ordered Mg0.25Cd0.25Zn0.5Se [No. 121] by Boltzmann equation in r2SCAN+rVV10 → coherence fraction κ_C/(κ_P + κ_C) at 300 K in vdW-corrected r2SCAN 2.00 %, κ_L anisotropy (max/min) at 300 K from the r²SCAN phonon BTE 1.11, κ_lat along the lowest-conductivity axis (T = 300 K, BTE, r²SCAN) 6.58 W/(m K), r2SCAN+vdW average phonon linewidth-to-frequency ratio at 300 K 1.1 %, direction-averaged lattice contribution to the thermal conductivity at 300 K from Boltzmann transport theory at the r2SCAN level 7.07 W/(m K)